Computed values

We ran DFT-PBEsol on cubic TaHf3C4 [Pm-3m, cubic] and found that its resistivity at 300 K is 14.4 μΩ cm.
When tetragonal TiTaAu [P4/nmm, tetragonal] is calculated with DFT-PBEsol, the resistivity at 300 K is 26.5 μΩ cm.
We ran DFT-r2SCAN on Y3InN [Pm-3m] (+2.25% biaxial strain in the (001) plane) and found that its resistivity at 300 K is 28.3 μΩ cm.
We ran DFT-r2SCAN on cubic CaYCdAg [F-43m, cubic] and found that its resistivity at 300 K is 19.9 μΩ cm.
When MgPt2In [I4/mmm] is calculated with DFT-r2SCAN, the resistivity at 300 K is 4.4 μΩ cm.
We ran DFT-PBEsol on rhombohedral Ti2WAl3 [R-3m, rhombohedral] and found that its resistivity at 300 K is 49.9 μΩ cm.
We ran DFT-PBEsol on orthorhombic Ta2WSi6 [C222, orthorhombic] and found that its resistivity at 300 K is 40.1 μΩ cm.
When tetragonal V3Sn [P4/mmm, tetragonal] is calculated with DFT-r2SCAN, the resistivity at 300 K is 43.5 μΩ cm.
We ran DFT-r2SCAN on tetragonal IrPt [I41/amd, tetragonal] and found that its resistivity at 300 K is 8.0 μΩ cm.
When orthorhombic Zr3MoN4 [Pmm2, orthorhombic] is calculated with DFT-PBEsol, the resistivity at 300 K is 41.4 μΩ cm.
When tetragonal Zr2Si2TeSe [P4mm, tetragonal] is calculated with DFT-PBEsol (remark: doubtful), the resistivity at 300 K is 28.9 μΩ cm.
We ran DFT-r2SCAN on Hf2AlN MAX phase [P63/mmc] and found that its resistivity at 300 K is 18.6 μΩ cm.
We ran DFT-r2SCAN on tetragonal Ag2CuSnS4 [I-4, tetragonal] and found that its resistivity at 300 K is 58.4 μΩ cm.
We ran DFT-PBEsol on orthorhombic Nb3TiC2N2 [Pmm2, orthorhombic] (with the lattice vectors of Nb3VC2N2) and found that its resistivity at 300 K is 27.8 μΩ cm.
When orthorhombic ZrRuRhZn [Pmmm, orthorhombic] is calculated with DFT-PBEsol, the resistivity at 300 K is 18.0 μΩ cm.
We ran DFT-PBEsol on Au3Ag3Sn2 [P-6m2] (on the lattice of Ni3Ag3Sn2) and found that its resistivity at 300 K is 6.4 μΩ cm.
When tetragonal LuIn2Al [P4/mmm, tetragonal] is calculated with DFT-r2SCAN, the resistivity at 300 K is 11.6 μΩ cm.
We ran DFT-r2SCAN on ScNbB2 [Amm2] and found that its resistivity at 300 K is 34.4 μΩ cm.
We ran DFT-PBEsol on cubic TaNb6In [Pm-3, cubic] and found that its resistivity at 300 K is 64.1 μΩ cm.
We ran DFT-PBEsol on ZrPtGe2 [P4/nmm] and found that its resistivity at 300 K is 30.5 μΩ cm.
When trigonal Y3GeTe2 [P-3m1, trigonal] is calculated with DFT-r2SCAN, the resistivity at 300 K is 30.5 μΩ cm.
We ran DFT-PBEsol on Nb5MoC3N3 [P3m1] and found that its resistivity at 300 K is 27.7 μΩ cm.
When trigonal ZnAg [P-3m1, trigonal] is calculated with DFT-r2SCAN, the resistivity at 300 K is 5.9 μΩ cm. Measurements on ZnAg (phase not stated) find a resistivity of 6.2 μΩ cm (298 K).
When Mg2LaAg [F-43m] is calculated with DFT-r2SCAN, the resistivity at 300 K is 45.9 μΩ cm.